Simulation summary

Within PBEsol, Y,Gd-codoped polar orthorhombic (Pca2_1) HfO2 with Y on 3.12% and Gd on 3.12% of the cation sites and compensating vacancies on 1.56% of the O sites (σ = 0, single SQS configuration, Hf30YGdO63) is found to have an average low-frequency dielectric constant at constant strain of 22.4, a static relative permittivity ε_r along the long axis a at constant strain of 19.9, an ε_22(0), electronic plus ionic, at fixed strain of 24.2 and a static relative permittivity ε_r along the polar c-axis at constant strain of 23.2.